First-principles data

| formula | space group | method | electronic DOS in a window of about ±0.4 eV centered on the Fermi energy [states/eV per atom] |
|---|---|---|---|
| orthorhombic La3YSb4 | Cmmm, No. 65 | DFT-HSE06 | 0.089 |